DFT results

Q: What does r²SCAN give for Ti substitution for Al at the (112)[1-10] symmetric tilt GB in CuAl2 (θ phase) (substituting for Al 1.1 Å from the boundary plane, one solute atom per 0.83 nm²) (remark: not checked against measurements)?
A: The segregation energy from a substitutional site in bulk CuAl2 (negative if bound) is -0.32 eV.